DFT results

Compound, System, Theory, Remark, Result
initially bare α-Al2O3(0001) slab carrying 10.2 adsorbed HBr per nm², 1.37 nm² cell, r²SCAN+rVV10, "a rebuilt layer, which a real surface needn't reach", "N_broken (back bonds, per cell) 26"
β-Si3N4(0001) with 6.0 NH2 and 6.0 NH per nm², "etch step (*N)2(*NH)Sn(NH2) + HF(g) + H2O(g) → (*N)2(*NH)SnF + H2O(g) + NH3(g) (HF replacing NH2, with H2O as the proton's relay; Sn in place of the reacting Si atom), 1.50 nm² cell", r²SCAN+rVV10, this method missed its lab check on barriers, "activation barrier (from an intermediate) 0.34 eV; transition state energy ETS referenced to the free reactants -1.15 eV; energy barrier for the reverse reaction, starting from an intermediate 0.63 eV; maximum energy increase from any state to any later state along the reaction path, counting desorption 1.10 eV"
"Sc-doped wurtzite AlN with Sc on 50% of cation sites, confined to alternate (0001) planes", "stress-free, Al24Sc24N48 cell", r²SCAN+rVV10, -, cell volume normalized per cation site 24.57 Å3; axial ratio c/a 1.550; mean internal coordinate u 0.3912
Si3N4 on polar Al0.25Ga0.75N surfaces, N atom (bonded to 1 Al at 1.81 Å and 2 Ga at 1.85 Å; 3.7 Å from the defect's centre; 1.0 Å into the Al0.25Ga0.75N from the interface at the N face (000-1) of Al0.25Ga0.75N) at an N vacancy (charge -1; 2.3 Å into the amorphous Si3N4 from the interface at the N face (000-1) of Al0.25Ga0.75N) in a stack, PBEsol ΔSCF on HSE06 geometries, atoms' shifts narrowly missed their lab check; one small model of the interface; includes a wider rearrangement of the stack; a bond of the stack has broken, change in the same atom's N 1s binding energy on introducing the defect -2.55 eV; initial-state contribution to the N 1s core-level shift relative to the same atom without the defect -2.08 eV; final-state contribution to the N 1s core-level shift relative to the same atom without the defect -0.47 eV